According to HSE06 on r²SCAN geometries, a Ga atom (with a share of the trapped electrons; neighbours O at 1.85, 1.88 and 1.90 Å; nearest metal Ga at 2.45 Å; 1.61 Å from the defect) at an O vacancy (charge 0; the missing O was bonded to 2 Ga and 1 Zn; nearest metals Ga at 1.6 Å, Ga at 1.6 Å, Zn at 2.3 Å, Ga at 2.9 Å and Ga at 3.2 Å) in a-Ga-Zn-O (cation ratio Ga:Zn = 5:1) (remark: such values missed their lab check; a learned potential made the glass) has a NQCC C_Q for Ga-71 of -20.7 MHz and a quadrupole asymmetry parameter η of 0.60.

According to LAK on r²SCAN geometries, a Ga atom (bonded to 5 O; 3.54 Å from the defect) at interstitial H (charge +1; as a hydroxyl; nearest metals Ga at 2.4 Å, Zn at 2.4 Å, Ga at 2.7 Å, Ga at 2.7 Å and Zn at 2.9 Å) in a-Ga-Zn-O (cation ratio Ga:Zn = 1:1) (remark: such values missed their lab check; a learned potential made the glass; includes a lasting rearrangement of the glass) has a NQCC C_Q for Ga-71 of 24.8 MHz.

At the HSE06 on r²SCAN geometries level, a Ga atom (bonded to 5 O; 3.39 Å from the defect) at interstitial H (charge +1; as a hydroxyl; nearest metals Ga at 2.3 Å, In at 2.8 Å, Ga at 3.0 Å, Zn at 3.1 Å and Ga at 3.2 Å) in amorphous In-Ga-Zn-O (In:Ga:Zn = 1:4:1) (remark: such values missed their lab check; a learned potential made the glass; includes a lasting rearrangement of the glass) shows a NQCC C_Q for Ga-71 of -8.9 MHz.

At the r²SCAN with semicore states level, a Ga atom (bonded to 4 O at 1.83 to 1.88 Å) in a-In-Ga-O (cation ratio In:Ga = 1:2) (quenched, defect-free, sample ID 4) (remark: such values missed their lab check; a learned potential made the glass; the sign means little, as η is near 1) shows a NQCC C_Q for Ga-71 of 12.8 MHz.

According to LAK on r²SCAN geometries, a Ga atom (bonded to 5 O; 3.06 Å from the defect) at interstitial H (charge +1; as a hydroxyl; nearest metals Ga at 2.5 Å, In at 2.6 Å, Ga at 2.6 Å, Ga at 2.7 Å and In at 2.8 Å) in a-In-Ga-O (cation ratio In:Ga = 1:5) (remark: such values missed their lab check; a learned potential made the glass) has a NQCC C_Q for Ga-71 of 21.5 MHz.

At the LAK on r²SCAN geometries level, a Ga atom (bonded to 4 O; 3.49 Å from the defect) at an O vacancy holding two H (charge 0; as two H on metals; the missing O was bonded to 3 Ga; nearest metals Ga at 1.6 Å, Ga at 2.0 Å, Ga at 2.1 Å, Ga at 3.0 Å and Ga at 3.6 Å) in amorphous Ga2O3 (remark: such values missed their lab check; a learned potential made the glass) shows a NQCC C_Q for Ga-71 of 9.4 MHz.

At the HSE06 on r²SCAN geometries level, a Ga atom (bonded to 4 O; 3.49 Å from the defect) at an O vacancy with two H 2.2 and 4.7 Å away (charge +2; as one H on metal and a hydroxyl; the missing O was bonded to 2 In, 1 Ga and 1 Zn; the metals nearest to the vacant site are Zn at 2.0 Å, Ga at 2.1 Å, In at 2.5 Å, In at 2.9 Å and Ga at 3.2 Å) in amorphous In-Ga-Zn oxide (In:Ga:Zn = 1:2:1) (remark: such values missed their lab check; a learned potential made the glass) shows a NQCC C_Q for Ga-71 of 13.5 MHz.

At the HSE06 on r²SCAN geometries level, a Ga atom (bonded to 4 O; 3.99 Å from the defect) at interstitial H (charge -1; as H on metal; nearest metals In at 1.8 Å, In at 2.0 Å, Ga at 3.1 Å, Ga at 3.5 Å and Ga at 3.7 Å) in a-In-Ga-O (cation ratio In:Ga = 1:1) (remark: such values missed their lab check; a learned potential made the glass; usually not the lowest form at this charge; the sign means little, as η is near 1) shows a NQCC C_Q for Ga-71 of 10.5 MHz.